Simulation summary

compound & system & method & remark & result \\
\hline
substitutional Co on Si sites at the WSi2(110)/TiN(111) interface (tetragonal WSi2, Ti-terminated TiN) & one solute atom per 0.71 nm², with TiN strained 1.2% and 0.4% to fit a 4:9 surface-cell match at 0.2° rotation & RPBE & the same calculation in r2SCAN missed its lab check; an idealized interface, with no sites tried inside the TiN; the conductor would break within itself first & Rice-Wang change in work of separation per solute atom, solute on the WSi2 fracture surface (negative if embrittling) -0.83 eV \\
Bi at the Σ7 (111) twist grain boundary in fcc Cu & one solute atom per 1.16 nm² & RPBE & only its sign in r2SCAN was checked against measurements & free-surface minus interface segregation energy per solute atom (Rice-Wang, negative = embrittling), with the most stable site on either fracture surface -1.78 eV \\